Computed values

formula & space group & theory & remark & energy of formation [eV/atom] \\
\hline
Ga₃BP₄ & Pmm2 & AM05 & doubtful: it includes the strain energy of another functional's geometry & -0.29 \\
CuAu₂Ca₂ & Immm & TM & doubtful: it includes the strain energy of another functional's geometry & -0.42 \\
Ir₂MoTi₃ & Cmmm & PET-MAD-S 1.6 (machine-learned potential) & - & -0.82 \\
CaBaF₂ & R3̄m & SevenNet-l3i5+D3(BJ) (machine-learned potential) & - & -2.92 \\
calcium silicon nitride & I4̄2d & LDA & doubtful: it includes the strain energy of another functional's geometry & -1.81 \\
Zn₂YGe₂ & Cmcm & mBEEF & doubtful: it includes the strain energy of another functional's geometry & -0.39 \\
Ti₈Si₂CN₃ & Cm & LDA & - & -1.42 \\
CsMgAgS2 & Cmme & SCAN & doubtful: it includes the strain energy of another functional's geometry & -1.23 \\
In₂Y₆NO & Fm3̄m & GGA-PBEsol & - & -1.34 \\
CuSrBaGe & R3m & r2SCAN+rVV10 & - & -0.40 \\
dichromium boride & Fddd & r²SCAN & - & -0.22 \\
Ti2MnRh2AuAlGa & I212121 & PET-OMat-S (machine-learned potential) & - & -0.65 \\